First-principles data

Q: What does DFT-r2SCAN give for In4GaTe3Se2 in R-3m?
A: The formation energy is -0.40 eV per atom.

Q: What does DFT-HSE06 give for Fe4Rh5Zn in P4/mmm (remark: doubtful: it includes the strain energy of another functional's geometry)?
A: The formation energy is -0.60 eV per atom.

Q: What does DFT-r2SCAN give for Pd3Se2 in Cmcm?
A: The formation energy is -0.26 eV per atom.

Q: What does PET-OMat-S (machine-learned potential) give for Mg2Cd3S4Se in Imm2?
A: The formation energy is -0.93 eV per atom.

Q: What does DFT-r2SCAN give for Sn2TiPtS4Te4 in Cm?
A: The formation energy is -0.51 eV per atom.

Task: estimate the PET-MAD-S 1.6 (machine-learned potential) result for Au10ZnAgSb2 in I4/mmm.
Answer: formation energy 0.00 eV per atom

Task: estimate the DFT-PBEsol result for Pd8GaTe2 in P-1 (remark: doubtful: it relaxed to a cell whose proportions differ from the given one's by over 8%).
Answer: formation energy -0.37 eV per atom

Task: estimate the DFT (LDA) result for Ca2Pd3Ag in R-3m.
Answer: formation energy -0.64 eV per atom

Q: What does DFT-r2SCAN give for TaNbW2Co6Ni6 in Imm2?
A: The formation energy is -0.07 eV per atom.

Q: What does r2SCAN+SOC give for CdHg2SSe2 in Cmc21 (remark: doubtful: it includes the strain energy of another functional's geometry)?
A: The formation energy is -0.44 eV per atom.

Q: What does DFT-PBEsol give for La5P4As in Immm?
A: The formation energy is -1.55 eV per atom.

Q: What does DFT (LDA) give for Al5P2Sb3 in Imm2 (remark: doubtful: it includes the strain energy of another functional's geometry)?
A: The formation energy is -0.29 eV per atom.